Calculated properties

| Crystal | Space group | System | Theory | Result |
|---|---|---|---|---|
| orthorhombic BeAl2SiN4 | Pmn2_1, No. 31 | no spin | r2SCAN+rVV10 | enthalpy of formation -1.54 eV atom⁻¹ |
| orthorhombic YNiO3 | - | (112) surface plane | DFT (r2SCAN) | ΔE_ads of undissociated H2 at the r²SCAN level -0.16 eV |